Calculated properties

Mg3SeS2 in P-3m1; r2SCAN; 58.4 nm reflectivity calculated with time-dependent DFT 6.3 %; 30.4 nm reflectivity calculated with time-dependent DFT 0.13 %; 1/α at 58.4 nm (TDDFT) 26.8 nm; 1/α at 30.4 nm (TDDFT) 531.7 nm